formula  space group  method  result
LaAg(SeO$_{4}$)$_{2}$  P$\bar{3}$m1  r²SCAN  mean Bader basin volume (Ag) 19.5 Å³; mean Bader basin volume (La) 19.7 Å³; mean Bader basin volume (Se) 8.1 Å³; mean Bader basin volume (O) 17.0 Å³
C$_{8}$H$_{12}$CuN$_{18}$O$_{6}$  P$\bar{1}$  r²SCAN+rVV10  theoretical least direct gap 1.62 eV